Simulation summary

1. Cr3Hf2Ta3C8 [P2/m], +4.5% uniaxial strain along [001]: DFT-PBEsol (remark: doubtful) magnetic moment 0.27 μB/atom
2. Sn2Sb2Te3S2 [Cm], biaxial ε∥ = -1.5%, (100) plane: DFT-r2SCAN (remark: doubtful: the cell's symmetry or starting geometry may have kept it from a lower structure) strain energy per atom 3.856 meV/atom, average in-plane stress (tensile positive) -0.888 GPa
3. MnPtRh2 [P4/mmm], at 2.5 GPa: DFT-PBEsol magnetic moment 0.73 μB/atom
4. MgSnSi2O6 [R-3], ordered R3 structure with 25% unlike-atom pairs: rev-vdW-DF2 formation energy -2.62 eV/atom
5. COSe [R3m], biaxial ε∥ = +3%, (10-10) plane: DFT (LDA) cell volume per atom 20.6 Å³ per atom
6. Cs2AgSnBr5Cl [I4mm]: DFT-PBEsol frequency of the lowest Γ-point optical mode (negative values denote imaginary frequencies) 17.90 cm⁻¹
7. Sr2TaNO3 [Immm], 2 GPa: DFT-HSE06 computed lowest direct bandgap 1.770 eV, hole effective mass (harmonic mean over directions) 0.365 mₑ
8. Rb2NbBr2I4 [C2/m]: vdW-DF-cx cell volume per atom 36.8 Å³ per atom
9. A15 Cr3Pt, 5 GPa: DFT-r2SCAN DOS near EF (about ±0.2 eV) 1.371 states/eV per atom
10. La2CoPt3Ge4 (lanthanum cobalt platinum germanide) [P-4m2], AFM stacking of FM (110) layers: DFT-r2SCAN (remark: doubtful: it includes the strain energy of another functional's geometry) energy relative to the ferromagnetically initialized state -26.85 meV per Co atom
11. In3PAs2 [Pm], ordered Pm structure with 44% unlike-atom pairs: GFN1-xTB (tight binding) θD^el 184.9 K
12. intermetallic Y3Ir3Sn [Cmcm]: DFT-r2SCAN frequency of the lowest Γ-point optical mode (negative values denote imaginary frequencies) 26.38 cm⁻¹
13. Sr2HfTiSe6 (strontium hafnium titanium selenide) [P4mm]: DFT-r2SCAN cell volume per atom 26.9 Å³ per atom
14. WTiSi2C4 [P3m1], ordered P3m1 structure with 10% unlike-atom pairs: PET-OMAD-S (machine-learned potential) cell volume per atom 11.5 Å³ per atom
15. Rb2SCl4Br2 [I4/mmm]: DFT-PBEsol (remark: without LO-TO splitting) highest phonon wavenumber at q = 0 (without LO–TO splitting) 341 cm⁻¹
16. MgGaAlS3Se [P1]: r2SCAN0 computed band gap 4.82 eV
17. RuFe2AlC [P4/mmm]: optPBE-vdW formation energy -0.16 eV/atom
18. Sn2Pb2GeSTe4 [Imm2], biaxial ε∥ = -0.5%, (001) plane: optB86b-vdW computed band gap 0.52 eV
19. intermetallic TaIrCu4 [F-43m]: DFT-PBEsol frequency of the lowest Γ-point optical mode (negative values denote imaginary frequencies) 96.55 cm⁻¹
20. Y4S3O4 [Amm2]: DFT-PBEsol formation energy -3.00 eV/atom
21. AlGeS3 [P-31m], on the lattice of InGeS3: r2SCAN+D3(BJ) (remark: doubtful: a control may not isolate what it is meant to, or may not be quite as described) Voigt–Reuss–Hill shear modulus 17.21 GPa, VRH Young's modulus 40.94 GPa, stiffness matrix element C11 111.8 GPa, stiffness matrix element C12 28.03 GPa, stiffness matrix element C13 -1.30 GPa, stiffness matrix element C33 14.79 GPa
22. K6Fe2O5 (potassium iron oxide) [Cm], +1.6% strain along the [001] axis, no transverse cell relaxation: SevenNet-l3i5 (machine-learned potential) strain energy per atom 0.675 meV/atom, applied uniaxial stress (σ > 0 for tension) 0.628 GPa
23. CoPS [P21/c]: DFT-HSE06 d_min(Co–any atom) 2.212 angstrom
24. intermetallic SrAu5Zn [I-4m2]: BLYP cell volume per atom 22.0 Å³ per atom